Q: What does transition-state theory on r²SCAN+rVV10 give for the reaction Ru(chd)(CO)2* + H2 → Ru(chd)(CO)2(H2) (which leaves the surface) on amorphous SiO2 with 4.1 OH per nm², carrying the product of Ru(chd)(CO)3 → Ru(chd)(CO)2* + CO (1.45 nm² supercell, gas pressure 10 Pa) (remark: not checked against measurements; a higher saddle may lie on the way; one patch of a glass that a learned potential made; the precursor's own reaction is doubtful; the slab has a lower form)?
A: The log10 of the site-normalized net reaction rate in s⁻¹ at 150 °C, with competing channels neglected is 1.7, the log10 of the site-normalized net reaction rate in s⁻¹ at 250 °C, with competing channels neglected is 2.2, the log10 of the site-normalized net reaction rate in s⁻¹ at 350 °C, with competing channels neglected is 2.6 and the log10 of the site-normalized net reaction rate in s⁻¹ at 450 °C, with competing channels neglected is 2.9.

Task: estimate the PBEsol at r²SCAN's lattice result for N_Ga in wurtzite gallium nitride (charge 0, C3v symmetry, local vibrational mode: the 3rd highest of 4 found about its light atoms, 2-fold degenerate, in a phonon gap) (remark: its lab check passed, but had no case like this; the structure may be metastable in r2SCAN; further local modes may be missing; may depend on the cell's size and k-points).
Answer: harmonic vibrational frequency 494 cm^-1

Task: estimate the r²SCAN+rVV10 on rescaled PBEsol geometries result for the step along [-12-10] on the (10-10) surface of Ru (P63/mmc) (unreconstructed, terrace ending in a close pair of planes, one layer high, from the vicinal (30-31) surface with terraces 12.7 Å wide, lowest-energy edge termination in PBEsol, whose least coordinated atom is Ru with 8 neighbours) (remark: this method missed its lab check).
Answer: step formation energy E_step per unit cell along the step 291 meV and step energy per unit length 107.9 meV/Å

Task: estimate the ωB97M-V//ωB97X-D3(BJ) result for the reactant complex (RC) for the insertion reaction Nb(CH₃)₃Cl₂ + SiH₂ → Nb(SiH₂Cl)(CH₃)₃Cl in the gas phase (spin singlet) (remark: not checked against measurements).
Answer: relative enthalpy ΔH at 298 K (isolated reactants taken as zero) -92.0 kJ/mol